Computed values

MnNi3Ga2 [P-3m1] by PET-OMat-S (machine-learned potential) → bulk modulus 150 GPa
Au₄Sr₂Ge₃Sb [C222], substitutional Ca on the Sr site (CaSr), 1 out of 6 by SOGGA (remark: doubtful: it includes the strain energy of another functional's geometry) → substitution energy 0.30 eV
ZrLaSbO₆ [P312], substitutional N on the O site (NO), 5.56% N doping by BLYP → net spin moment of the cell 1 μB, largest spin moment on one atom 0.743 μB
NbTa₅C₆ [P3̄m1], substitutional Hf on the Nb site (HfNb), 1 out of 4 by PBEsol → lattice constant a 3.145 Å, lattice constant c 15.41 Å, mean distance from the doped site to its 6 nearest neighbours 2.255 Å, change in volume per atom 0.383 %
AuSrP [P6̄m2], (112̄0) face, slab thickness = 8.6 Å by HSE06 (remark: doubtful: it includes the strain energy of another functional's geometry) → surface energy 0.80 J/m2
SnZn₂SiN₄ [Pmn2₁] by HSE06 → median energy of the optical transitions 8.970 eV
ordered Rb₂S₀.₅Se₀.₅ [R3̄m] by PET-MAD-S 1.6 (machine-learned potential) → bulk modulus 16 GPa
RhMg₂Ca [Pnma] by r2SCAN → energy of formation -0.39 eV/atom